When a Zn atom (bonded to 4 O; 3.85 Å from the defect) at interstitial H (charge +1; as a hydroxyl; nearest metals Zn at 2.4 Å, Zn at 2.5 Å, In at 2.7 Å, Ga at 2.7 Å and Zn at 2.8 Å) in amorphous InGaZnO4 cooled from the melt at 3 K/ps is calculated with r2SCAN meta-GGA (remark: not checked against measurements; a learned potential made the glass; includes a lasting rearrangement of the glass; without the cell's charged background, about 0.2 eV higher per unit of positive charge; with the core hole its sign may differ), the initial-state Zn 1s binding-energy shift (relative to its element's mean in the defect-free film) is -0.01 eV and the initial-state Zn 1s binding-energy shift (relative to the same atom without the defect) is -0.02 eV.